DFT results

[r²SCAN] MoFe₃ (P4/mmm, no. 123): resistivity times mean free path along worst axis = 10.7 ×10⁻¹⁶ Ω m², spin polarisation of current = 4 %
[r²SCAN] Mg4Pd15Zn (P4/mmm): resistivity times mean free path along worst axis = 10.1 ×10⁻¹⁶ Ω m²
[r²SCAN] TaCrSi₄ (C2/m, no. 12): resistivity times mean free path along worst axis = 29.3 ×10⁻¹⁶ Ω m²
[r²SCAN] Mg₄PdPt₃ (R-3m, no. 166): resistivity times mean free path along worst axis = 11.0 ×10⁻¹⁶ Ω m²
[r²SCAN] Pd₂Pt₈In (C2/m, no. 12): resistivity times mean free path along worst axis = 14.1 ×10⁻¹⁶ Ω m²
[r²SCAN] CoNi4Rh2Ir (P2/m): resistivity times mean free path along worst axis = 10.2 ×10⁻¹⁶ Ω m², spin polarisation of current = 12 %
[r²SCAN] La₈RuIn₃ (P6₃mc, no. 186): resistivity times mean free path along worst axis = 66.9 ×10⁻¹⁶ Ω m²
[r²SCAN] TiFe₂Co₃ (Cmmm, no. 65): resistivity times mean free path along worst axis = 21.3 ×10⁻¹⁶ Ω m², spin polarisation of current = 42 %